| crystal | space group | theory | static relative permittivity supplied to AMSET | effective phonon energy for polar optical scattering [meV] |
|---|---|---|---|---|
| Ba₂GeP₂ | P2₁/c | phonons at Γ and the response to a field (r²SCAN+rVV10) | 16.8 | 24 |
| CaZn2As2 | P-3m1 | phonons at Γ and the response to a field (r²SCAN) | 18.9 | 30 |